rhombohedral Bi2Te3 (R-3m)
functional: r2SCAN+rVV10
heat of formation: -0.27 eV per atom
measured: formation enthalpy -77.4 kJ/mol (298 K)

MgAgIn2 (I4/mmm, tetragonal)
functional: DFT-r2SCAN
heat of formation: -0.10 eV per atom

BaSr2Sn3O9 (C2, monoclinic)
functional: r2SCAN+rVV10
heat of formation: -2.55 eV per atom

ordered LiTa0.125Nb0.875O3 (R3, rhombohedral)
functional: DFT-HSE06
heat of formation: -2.68 eV per atom

KTmS2 (R-3m, rhombohedral)
functional: r2SCAN+rVV10
heat of formation: -2.21 eV per atom

high-temperature clinopyroxene LiCrSi2O6
functional: r2SCAN+U
heat of formation: -2.85 eV per atom

Ba3In2O6 (I4/mmm, tetragonal)
functional: DFT-r2SCAN
heat of formation: -2.41 eV per atom

CsCuZrS3 (Cmcm, orthorhombic)
functional: DFT-r2SCAN
heat of formation: -1.51 eV per atom

Sr3Sc2Ge3O12 (Ia-3d, cubic)
functional: DFT-r2SCAN
heat of formation: -2.90 eV per atom

BaAg2Sn2 (I4/mmm)
functional: r2SCAN+rVV10
heat of formation: -0.45 eV per atom

Ga5P3Te3 (Pmm2, orthorhombic)
functional: DFT-r2SCAN
heat of formation: -0.43 eV per atom

ThNiSi2 (Cmcm, orthorhombic)
functional: DFT-r2SCAN
heat of formation: -0.86 eV per atom

KTbSe4 (P4/nbm, tetragonal)
functional: DFT-r2SCAN
heat of formation: -1.36 eV per atom

Li5Cd7 (C2/m)
functional: DFT-r2SCAN
heat of formation: -0.22 eV per atom

Sr2SnBi2 (Cmc2_1, orthorhombic)
functional: DFT (LDA)
heat of formation: -0.69 eV per atom

ordered GaAs0.75P0.25 (P-43m, cubic)
functional: DFT-r2SCAN
heat of formation: -0.47 eV per atom